DFT results

We ran r2SCAN meta-GGA on Ta3WCo8 in #160 (no spin) and found that its density of states N(E) averaged over approximately E_F ± 0.4 eV is 1.380 states/eV per atom and its relative energy (reference: run with ferromagnetic initial moments) is 114.1 meV per Co atom.
We ran r2SCAN meta-GGA on BaLa2O4 in #63 (+1.5% uniaxial strain along [100], other dimensions held) and found that its electron effective mass m* is 0.77 m0.
We ran DFT (PBEsol) on AgPtAu6 in #139 and found that its formation energy from the elements is -0.01 eV/atom.
When Zn5Ir6Al in #71 (+2% uniaxial strain along [100]) is calculated with mBEEF, the density of states N(E) averaged over approximately E_F ± 0.4 eV is 0.718 states/eV per atom.